rev-vdW-DF2 run on Q³ α-cristobalite SiO2(101) surface (4.9 SiOH nm⁻²), band of the Hf-Cl stretch of Cl bonded to Hf (one mode per cell) at the reacting site after the step Hf-O-H* + HfCl4 → Hf-O-HfCl3* + HCl (earlier: HfCl4 binds at O-H and loses Cl as HCl, then H2O replaces the grafted group's Cl with OH, releasing HCl (three times)), 1.6 nm² per periodic cell (remark: not checked against measurements; the product may have lower forms; less sure, as it couples to atoms that were held) finished: infrared intensity (per cell, field normal to the surface) = 0.4 km/mol